Compound  Case  Theory  Remark  Axial hyperfine parameter b of ⁹¹Zr (defined by A∥ = a + 2b) [MHz]
monoclinic O₂Zr  N-N pair (NO–NO), charge -1, spin 1/2, on the O site with 4 Zr at a mean 2.21 Å and the O site with 4 Zr at a mean 2.21 Å, about Ci symmetry, nucleus: Zr with 6 O at 2.07 to 2.27 Å and 1 N at 2.27 Å, 2.27 Å from the atom with the most spin, mean of 2 alike  r2SCAN on HSE06 geometries  this charge is never the stable one; the isotropic part lacks core polarization; in a test radical the isotropic part was over 25% off the all-electron value  -3.18